Computed values

| compound | system | theory | remark | wave number (harmonic) [cm⁻¹] |
|---|---|---|---|---|
| α-cristobalite SiO2(101) with 4.9 single silanols per nm² | band of the bend of OH bonded to Hf and Si (mixed with the Si-O stretch of OH bonded to Si; one mode per cell) at the reacting site before the step O-Hf(OMe)3* + H2S → O-Hf(OMe)2(SH)* + MeOH (earlier: Hf(OMe)4 monomer binds at O-H and loses OMe as MeOH), 1.6 nm² cell | rev-vdW-DF2 | such values missed their lab check in r2SCAN+rVV10 | 940 |